DFT results

When C25H30Ag2B2F8N10O2 in P1 is calculated with r²SCAN+rVV10, the mean F Bader volume is 16.4 Å^3.